Calculated properties

When HgCrO4 (P21/c) is calculated with r2SCAN+rVV10, the formation enthalpy is -1.35 eV per atom.
We ran PBE on MnFe2P2 (I4/mmm) and found that its mean atomic volume is 12.3 Å³/atom.
We ran PBE on lithium europium telluride (Li₂EuTe₂) (P3̄m1, trigonal) and found that its theoretical density is 4.98 g/cc, its E_compound − E_competing phases is 7 meV atom⁻¹ and its cohesive energy is 3.30 eV per atom.
We ran r2SCAN on V3BC (Cmcm) and found that its shear modulus is 168 GPa and its Young's modulus is 418 GPa.
When SnCs₂I₂Cl₄ (I4/mmm, tetragonal) is calculated with r2SCAN, the electronic part of the relative permittivity at the r²SCAN level is 3.40.
We ran PBE on C15 Fe₂Gd (Fd3̄m, cubic) and found that its mean atomic volume is 16.2 Å³/atom.
When HfONH (Pnma, orthorhombic) is calculated with r2SCANh, the calculated band gap is 4.21 eV.
When manganese scandium oxide (Mn₂ScO₅) (Cmcm, orthorhombic) is calculated with r2SCAN, the formation enthalpy is -2.57 eV per atom.
We ran r2SCAN+U on brownmillerite Mn₂Sr₂O₅ (Ima2, orthorhombic) and found that its theoretical density is 5.04 g/cc and its E_compound − E_competing phases is 51 meV atom⁻¹.
We ran HSE06 on rock-salt cesium iodide and found that its calculated band gap is 4.99 eV. Experiment gives CsI (Pm-3m) a band gap of 6.2 eV.
We ran r2SCAN on tantalum tungsten carbide (Ta₂WC₃) (P6₃/mmc, hexagonal) and found that its formation enthalpy is -0.41 eV per atom.
When rubidium thallium selenide (RbTlSe₂) (I4̄m2, tetragonal) is calculated with r2SCAN+rVV10, the total magnetic moment per atom is 0.00 μ_B/atom.
We ran r2SCAN+U on cadmium manganese oxide (CdMn₃O₄) (Pm3̄m, cubic) and found that its total magnetic moment per atom is 0.00 μ_B/atom.
When ZnCu₂B₂S₅ (C2, monoclinic) is calculated with HSE06, the calculated band gap is 2.88 eV.
When tantalum trifluoride (TaF₃) (P6̄2m, hexagonal) is calculated with r2SCAN+rVV10, the formation enthalpy is -2.58 eV per atom.
We ran the RPA on formation and cohesion (on PBEsol's orbitals) on titanium beryllium silicide (TiBeSi) (Pnma, orthorhombic) and found that its RPA cohesive energy is 4.51 eV per atom.